Simulation summary

MgScCuZn (No. 216), (110) slab, t_film = 4.5 Å / HSE (remark: doubtful: it includes the strain energy of another functional's geometry) / surface energy 1.20 J/m2
VNbO4 (No. 12), (001) slab, t_film = 12.5 Å / GAM (remark: doubtful: it includes the strain energy of another functional's geometry) / surface energy 0.41 J/m2
Sc4RuZnGa2 (R-3m), Au substituting for Ru, 1 in 4 / r2SCAN+D3(BJ)-ATM / substitution energy -0.33 eV
GeSi4 (I41/amd) / MS1 / calculated band gap 1.00 eV; vs observed: Si0.8Ge0.2 (alloy, amorphous): optical gap 1.62 eV (film, hydrogenated (a-Si1-xGex:H), glow discharge)
TaNb3Cr3 (No. 183) / r²SCAN / density 9.467 g/cm³ / mean distance to the nearest neighbour 2.592 Å / lattice constant a 4.876 Å / lattice constant c 5.243 Å / mean distance from Ta to its 14 nearest neighbours 2.890 Å / mean distance from Nb to its 14 nearest neighbours 2.955 Å
MnCdAl4O8 (F-43m) / LDA / energy of formation -2.77 eV/atom
Pb4Se3Te (No. 11), (001) slab, t_film = 10.1 Å / HSE / calculated band gap 1.49 eV
V4C2PS (No. 187), B_C, 1/8 substitution / LDA (remark: doubtful: it includes the strain energy of another functional's geometry) / substitution energy 0.04 eV
InAl2As3 (No. 31), (100) slab, t_film = 4.1 Å / r²SCAN / electron affinity 3.59 eV
Fe5Ni6Ge (No. 71), (001) slab, t_film = 5.2 Å / HSE / calculated band gap 0.00 eV
CuAgSb2 (Pm) / GGA-PBEsol / calculated band gap 0.00 eV
Ta6Mo5Co (No. 71), (001) slab, t_film = 20.2 Å / r²SCAN / mean distance to the nearest neighbour 2.716 Å / distance between the film's outermost nuclei 18.06 Å / shortest distance between two atoms 2.632 Å
orthorhombic La2CoO4 (Cmce), neutral Co vacancy, 28-atom cell / r²SCAN / density of states within about 0.4 eV of the Fermi level 0.040 states/eV per atom / spin polarisation near the Fermi level -74.24 % / net spin moment of the cell 7 μB / largest spin moment on one atom 2.504 μB
BaRuIn3 (No. 166) / GGA-PBEsol / density of states within about 0.4 eV of the Fermi level 0.535 states/eV per atom
Ba2SrCaO4 (No. 10), neutral V_Ba (site 1 of 2), 32-atom cell, chemical potentials of the pure elements / GGA-PBEsol / defect formation energy 6.12 eV
MnRhP (No. 62), (010) slab, t_film = 7.2 Å / r²SCAN / surface energy 1.71 J/m2
NbNiAs (Pnma), (100) surface, 9.4 Å film / TM / density of states within about 0.2 eV of the Fermi level 0.680 states/eV per atom
HgSb2, (110) film, about 10 Å thick, with P for the outermost Sb / GGA-PBEsol / work function 4.82 eV
Ca2TiGeO6 (No. 87) / SCAN (remark: doubtful: it includes the strain energy of another functional's geometry) / energy of mixing from CaTiO3 and CaGeO3 in the I4/mcm structure -22.53 meV/atom
magnesium iodide (No. 156), 2D slab, N = 2 layers / r2SCAN+D3(BJ)+SOC / ionization energy 6.36 eV
Sc5ZrAu4 (No. 123), Ag_Au (site 2 of 2), 1/16 substitution / rev-vdW-DF2 / density of states within about 0.4 eV of the Fermi level 0.962 states/eV per atom
rock-salt americium phosphide, (001) slab, t_film = 11.3 Å / r²SCAN / density of states within about 0.2 eV of the Fermi level 1.526 states/eV per atom / spin polarisation near the Fermi level 99.60 % / largest spin moment on one atom 6.263 μB
BaSrPd2P2 (No. 164), (11-20) slab, t_film = 6.2 Å / r²SCAN / density of states within about 0.2 eV of the Fermi level 0.806 states/eV per atom
WAl3 (Pmm2), neutral Al vacancy (site 2 of 3), 32-atom cell / r²SCAN / mean outward shift of the defect site's first shell of neighbours -0.045 Å / largest shift of a host atom 0.104 Å
CaLa2As2 (No. 127), (100) slab, t_film = 4.0 Å / r²SCAN / mean distance to the nearest neighbour 2.859 Å / distance between the film's outermost nuclei 2.599 Å / shortest distance between two atoms 2.804 Å
Ta2WV3C6 (C2/m), neutral Ta-on-V antisite (site 2 of 2), 24-atom cell, from the pure elements / r2SCAN+SOC / defect formation energy -0.22 eV
Ga2AlAs3 (P31m) / r2SCAN+rVV10 / energy of formation -0.48 eV/atom
InCu3Au4Sn4 (No. 12) / rev-vdW-DF2 / density of states within about 0.4 eV of the Fermi level 0.341 states/eV per atom
Y2Al (No. 62) / BEEF-vdW / volume 26.5 Å³/atom
EuGa4 (I4/mmm) / GGA-PBEsol (remark: doubtful) / density of states within about 0.4 eV of the Fermi level 0.794 states/eV per atom
Si6CGe5 (No. 1), neutral C_Ge (site 3 of 3), simulation box of 36 atoms / LC-ωPBE+SOC / calculated widest gap near the Fermi level 5.084 eV / calculated gap between filled and empty levels 5.084 eV
CuRhF6 (R-3), neutral H interstitial, 32-atom cell / r²SCAN / largest shift of a host atom 0.268 Å